When triclinic ordered HfS2Br0.5Cl1.5 (P1, no. 1) is calculated with HSE06+D3, the calculated VBM–CBM gap is 2.62 eV.
When hexagonal dinickel boride (Ni2B) (P6_3/mmc, no. 194) (at the lattice parameters of Pt2B) is calculated with HSE06 hybrid DFT, the calculated VBM–CBM gap is 0.00 eV. When unstrained Ni2B (I4/mcm) is measured, the band gap is 0 eV (metallic, no gap).
When rhombohedral LiAlPb2O6 (lithium aluminum lead oxide) (R3, no. 146) is calculated with DFT (PBEsol), the calculated VBM–CBM gap is 0.95 eV.
When monoclinic BaSn2O3 (barium tin oxide) (C2/c, no. 15) (+2.25% shear, axes [001] and [010]) is calculated with r2SCAN meta-GGA, the calculated VBM–CBM gap is 1.33 eV.